Simulation summary

Task: estimate the r2SCAN+rVV10 result for TlLaSn2Cl8 (P-1).
Answer: nearest neighbours (Sn–Cl) 2.53 Å, nearest neighbours (La–Cl) 2.77 Å and nearest neighbours (Tl–Cl) 3.12 Å

Q: What does r²SCAN give for tetragonal Ca2CoCuN (P4/mmm, #123)?
A: The nearest neighbours (Co–N) is 1.76 Å, the nearest neighbours (Ca–N) is 2.49 Å and the nearest neighbours (Ca–Cu) is 3.05 Å.